Formula & Space group & Case & Theory & Remark & Result \\
\hline
Sr3Y2O6 & I4/mmm & on the lattice of Sr3Sc2O6 & DFT (r2SCAN) & - & lowest optical-branch frequency at the BZ center (negative for an imaginary mode) -93.47 cm-1; orientationally averaged electronic relative permittivity ε$_r$,∞ 3.743; polarization-averaged long-wavelength refractive index 1.935; n$_e$ − n$_o$ 0.019 \\
MnBeZn2O4 & I-42m & -0.8% uniaxial strain along [110] & PET-OMat-S (machine-learned potential) & - & lowest optical-branch frequency at the BZ center (negative for an imaginary mode) 132.4 cm-1 \\
rhombohedral ordered Mg$_{0.25}$Hg$_{0.25}$Zn$_{0.5}$S & R3m, no. 160 & - & DFT (PBEsol) & - & lowest optical-branch frequency at the BZ center (negative for an imaginary mode) 30.85 cm-1 \\
monoclinic Nb$_5$VMo$_2$ & C2, no. 5 & -4.5% strain applied along the [100] axis & PET-OMat-S (machine-learned potential) & - & lowest optical-branch frequency at the BZ center (negative for an imaginary mode) 141.6 cm-1 \\
rhombohedral ordered Mg$_{0.75}$Zn$_{0.25}$S$_{0.25}$Te$_{0.75}$ & R3m, no. 160 & - & DFT (r2SCAN) & - & lowest optical-branch frequency at the BZ center (negative for an imaginary mode) 32.85 cm-1 \\
monoclinic Sr$_2$MnPbTe$_4$ & P2/m, no. 10 & - & DFT (PBEsol) & - & lowest optical-branch frequency at the BZ center (negative for an imaginary mode) 37.54 cm-1 \\
K3H2Cl & P-3m1 & - & DFT (r2SCAN) & - & lowest optical-branch frequency at the BZ center (negative for an imaginary mode) 66.40 cm-1; orientationally averaged electronic relative permittivity ε$_r$,∞ 2.450; polarization-averaged long-wavelength refractive index 1.565; n$_e$ − n$_o$ -0.001 \\
monoclinic ordered Ba$_{0.25}$Sr$_{0.75}$AgSb & C2/m, no. 12 & - & DFT (r2SCAN) & - & lowest optical-branch frequency at the BZ center (negative for an imaginary mode) 45.87 cm-1 \\
L12 Ni$_3$In & - & -1.2% strain applied along the [001] axis & MACE-MPA-0 (machine-learned potential) & - & lowest optical-branch frequency at the BZ center (negative for an imaginary mode) 118.4 cm-1 \\
15R-SiC & - & under biaxial strain of -0.8% in the (11$\bar{2}$0) plane & DFT (PBEsol) & - & lowest optical-branch frequency at the BZ center (negative for an imaginary mode) 160.7 cm-1 \\
BaZnInSn & R3m & - & PET-OMat-S (machine-learned potential) & - & lowest optical-branch frequency at the BZ center (negative for an imaginary mode) 53.58 cm-1 \\
trigonal TiWSSe$_3$ & P3m1, no. 156 & - & GFN1-xTB (tight binding) & doubtful: it relaxed to a cell whose proportions differ from the given one's by over 8% & lowest optical-branch frequency at the BZ center (negative for an imaginary mode) 30.19 cm-1 \\
tetragonal Ba$_2$CaAl & P4mm, no. 99 & - & DFT (PBEsol) & - & lowest optical-branch frequency at the BZ center (negative for an imaginary mode) 39.92 cm-1; 300 K lattice-scattering resistivity in the basal plane 66.90 μΩ·cm; c-axis resistivity due to electron-phonon scattering at 300 K 179.0 μΩ·cm; electron-phonon mass enhancement parameter λ 0.624; electron mean free path (EMFP) at 300 K 2.840 nm \\
TiMn2Ga & Fm-3m & +2.4% biaxial strain in the (001) plane, other dimensions held & DFT (r2SCAN) & doubtful & lowest optical-branch frequency at the BZ center (negative for an imaginary mode) 164.8 cm-1 \\
LaCoIn5 & P4/mmm & - & DFT (r2SCAN) & - & lowest optical-branch frequency at the BZ center (negative for an imaginary mode) 63.07 cm-1 \\
NaRa2O6Br & Fm-3m & -1.5% biaxial strain in the (001) plane, other dimensions held & DFT (PBEsol) & - & lowest optical-branch frequency at the BZ center (negative for an imaginary mode) 94.73 cm-1 \\
monoclinic HgGa$_2$S$_2$Se$_2$ & C2, no. 5 & +1.5% [100]/[010] shear strain & DFT (r2SCAN) & - & lowest optical-branch frequency at the BZ center (negative for an imaginary mode) 47.18 cm-1; orientationally averaged electronic relative permittivity ε$_r$,∞ 6.783; polarization-averaged long-wavelength refractive index 2.604 \\
orthorhombic ordered In$_{0.5}$Ga$_{0.5}$P & Cmmm, no. 65 & at 6 gigapascals & r2SCAN+D3(BJ) & - & lowest optical-branch frequency at the BZ center (negative for an imaginary mode) -36.04 cm-1; orientationally averaged electronic relative permittivity ε$_r$,∞ 8.637; polarization-averaged long-wavelength refractive index 2.939 \\
BeAg2SnSe4 (beryllium silver tin selenide) & I-42m & - & PET-OMat-S (machine-learned potential) & - & lowest optical-branch frequency at the BZ center (negative for an imaginary mode) 40.60 cm-1 \\
B2 CoGa & Pm-3m & +6.75% shear strain between [001] and [110] & SevenNet-l3i5 (machine-learned potential) & - & lowest optical-branch frequency at the BZ center (negative for an imaginary mode) 196.4 cm-1 \\
monoclinic HfS$_3$ & P2$_1$/m, no. 11 & +1.5% strain applied along the [010] axis & rVV10 & - & lowest optical-branch frequency at the BZ center (negative for an imaginary mode) 68.39 cm-1 \\
trigonal Cs$_2$SnF$_6$ & P$\bar{3}$m1, no. 164 & - & DFT (PBEsol) & - & lowest optical-branch frequency at the BZ center (negative for an imaginary mode) 49.96 cm-1; orientationally averaged electronic relative permittivity ε$_r$,∞ 2.322; polarization-averaged long-wavelength refractive index 1.524; n$_e$ − n$_o$ -0.023 \\
orthorhombic Hf$_3$VCN$_3$ & Pmmm, no. 47 & - & DFT (PBEsol) & - & lowest optical-branch frequency at the BZ center (negative for an imaginary mode) 95.13 cm-1 \\
tetragonal Cd$_5$OSe$_4$ & I$\bar{4}$m2, no. 119 & - & DFT (LDA) & - & lowest optical-branch frequency at the BZ center (negative for an imaginary mode) 31.23 cm-1 \\